Simulation summary

ordered In0.5Ga0.5N [I-42d] | r2SCANh | net spin moment 0.0 μ_B/atom